AgInAl5 (space group P4/mmm) by PET-MAD-S 1.6 (machine-learned potential) => formation energy 0.11 eV per atom
ordered AgAl0.5In0.5STe (space group C2, monoclinic) by PET-MAD-S 1.6 (machine-learned potential) => formation energy -0.56 eV per atom
Zr5Au4Co (space group P4/mmm, tetragonal) by PBEsol => formation energy -0.49 eV per atom
Ca2AlNS2 (space group Cmc21, orthorhombic) by r2SCAN => formation energy -1.88 eV per atom